Simulation summary

Cd6S5Se in R3m
functional: PET-OMAD-S (machine-learned potential)
wavenumber of the lowest-lying optical phonon at the Brillouin zone centre (negative if imaginary): 22.57 1/cm